{"compound": "Zn15GeSe16", "space_group": "I-43m", "method": "HSE06", "calculated energy band gap [eV]": 1.49}
{"compound": "Cs3SeS4", "space_group": "P-1", "method": "r²SCAN+rVV10", "calculated energy band gap [eV]": 1.63}
{"compound": "Li2Pb3Cl8", "space_group": "C2/m", "system": "(111) surface", "method": "r2SCAN", "E_surf [J/m²]": 0.16}
{"compound": "Hf3Au2C2", "space_group": "R-3m", "method": "r2SCAN", "bulk modulus [GPa]": 174}
{"compound": "(110)-oriented B2 FeRh surface", "space_group": "Pm-3m", "method": "r2SCAN", "E_surf [J/m²]": 2.10}
{"compound": "β-Si3N4", "space_group": "P63/m", "method": "r2SCAN", "density ρ [g/cm³]": 3.20, "E_compound − E_competing phases [meV atom⁻¹]": -498, "cohesive energy per atom [eV/atom]": 6.01, "expt.": "density = 3.193 g/cm³ (β, powder, X-ray density, X-ray diffraction); Si3N4 (α, P31c): cohesive energy = 5.9124 eV per atom"}
{"compound": "Ni12Ga4B", "space_group": "P4/mmm", "method": "PBEsol", "density ρ [g/cm³]": 8.99, "E_compound − E_competing phases [meV atom⁻¹]": 3, "density of states at the Fermi energy [per eV per atom]": 0.71}
{"compound": "FeCo2Pd3", "space_group": "Cmmm", "method": "r2SCAN", "volume per atom [Å3/atom]": 13.4}
{"compound": "(10-10)-oriented AgF surface", "space_group": "P63/mmc", "method": "r2SCAN", "E_surf [J/m²]": 0.45}
{"compound": "Sr7Sb2O12", "space_group": "R32", "method": "r2SCAN", "density ρ [g/cm³]": 5.31, "E_compound − E_competing phases [meV atom⁻¹]": 2, "cohesive energy per atom [eV/atom]": 5.15}
{"compound": "MgGa2SiP4", "space_group": "I-42m", "method": "r2SCAN", "shear elastic modulus [GPa]": 47, "elastic modulus [GPa]": 119}
{"compound": "tetragonal V5Si3", "method": "r2SCAN", "density ρ [g/cm³]": 5.48, "E_compound − E_competing phases [meV atom⁻¹]": -74, "cohesive energy per atom [eV/atom]": 5.28, "density of states at the Fermi energy [per eV per atom]": 0.58, "expt.": "density = 5.321 g/cm³ (X-ray)"}